Zn-site Hf near the a-HfO2/a-InGaZn4O7 interface, 2.1 Å into the amorphous InGaZn4O7 from interface 1, at a site bonded to 4 O, Fermi level at the VBM of amorphous InGaZn4O7, against hcp Hf and hcp Zn
functional: HSE06
remark: one site in one model; not converged with the cell's size; a hybrid's energy for a metal is a doubtful reference; not checked against measurements
E_form(q = +2): -10.74 eV

vacant O site near the boundary between non-crystalline ZrO2 and non-crystalline Al2O3, depth 3.2 Å in a-ZrO2 from interface 1, site with 3 Zr bonds, Fermi level at the a-ZrO2 valence-band maximum, referenced to O2 molecules
functional: HISS
remark: one site in one model; not checked against measurements
E_form(q = +1): 1.16 eV
E_form(q = 0): 6.17 eV

interstitial Cl in loosely packed, low-density amorphous InGaZnO4 (4.75 g/cm³), where at charge -1 it settles as chloride, Cl forming 2.31 Å and 2.41 Å bonds to Zn, Fermi level at the bottom of the conduction band, ½Cl2 as the reference state
functional: r²SCAN
remark: a learned potential made the glass; not checked against measurements; one site in one model
E_form, charge state -1: -2.06 eV

surface-bound Ni atom on Al-terminated Ni2Al3(10-11)
functional: r²SCAN+rVV10//rev-vdW-DF2
remark: the same calculation in rev-vdW-DF2 missed its lab check; a site beneath the surface is lower
E_f vs. bulk Ni: 0.20 eV

interstitial O in the near-interface region of the Al2O3/Al0.25Ga0.75N(0001) system, 0.9 Å into the amorphous Al2O3 from interface 1, the Ga face, (0001), of Al0.25Ga0.75N against Al2O3, bonded to 3 Al at charge +1, bonded to 3 Al at charge -2, Fermi level at the VBM of Al0.25Ga0.75N, against O2 molecules
functional: r²SCAN
remark: one site in one model; the defect moves or rebonds away from this site; its depth differs with its charge; not checked against measurements
E_form(q = +1): 0.45 eV

CH3O adsorbate on Ru(10-15) precovered with acetylacetonate (acac) at an areal density of 1.8 nm⁻², 1.69 nm² cell, acac: acetylacetonate
functional: RPBE//rev-vdW-DF2
remark: the same calculation in rev-vdW-DF2 missed its lab check on clean surfaces
formation energy w.r.t. CH4(g) + H2O(g) + H2(g): 0.73 eV

SiFN(CH3)2* on NiSi(010) (Ni/Si termination, cell with b < a < c)
functional: RPBE//rev-vdW-DF2
remark: the same calculation in rev-vdW-DF2 missed its lab check
E_form relative to CH4, NH3, SiH4, HF and H2 gases: 0.12 eV

CH3CH2CH2 on Rh(100)
functional: rev-vdW-DF2
remark: this method missed its lab check
formation energy w.r.t. CH4(g) + H2(g): 1.37 eV

O-site N near the a-Al2O3/a-InGaZn4O7 interface, 0.3 Å into the amorphous Al2O3 from interface 1, at a site bonded to 1 Al + 1 Ga + 2 Zn, Fermi level at the VBM of amorphous InGaZn4O7, against N2 molecules and O2 molecules
functional: HSE06
remark: one site in one model; not checked against measurements
E_form(q = -1): 6.02 eV

HCOO adsorbate on Mo(321) precovered with acetylacetonate (acac) at an areal density of 1.8 nm⁻², 1.67 nm² cell, acac: acetylacetonate
functional: RPBE//rev-vdW-DF2
remark: the same calculation in rev-vdW-DF2 missed its lab check on clean surfaces; the layer has a lower arrangement that the search missed
formation energy w.r.t. H2O(g) + CH4(g) + H2(g): 0.80 eV

SiH3 on CoSi2(111), Si termination, precovered with 3.4 (EtCp) per nm², periodic surface cell of 1.49 square nanometres
functional: r²SCAN+rVV10//rev-vdW-DF2
remark: the same calculation in rev-vdW-DF2 missed its lab check on clean surfaces; the surface itself rearranges; the layer has a lower arrangement that the search missed
formation energy w.r.t. SiH4(g) + H2(g): -0.44 eV

SiH3 on NiSi2(111) with Si termination and an Cl precoverage of 8.7 per nm², periodic surface cell of 1.15 square nanometres
functional: r²SCAN+rVV10//rev-vdW-DF2
remark: the same calculation in rev-vdW-DF2 missed its lab check on clean surfaces; the surface itself rearranges; the layer rearranges into a higher form than its reference, and a lower one may exist; an adsorbed state may be short-lived
formation energy w.r.t. SiH4(g) + H2(g): 0.57 eV
E_ads − E_ads(clean surface), positive if weaker: 1.33 eV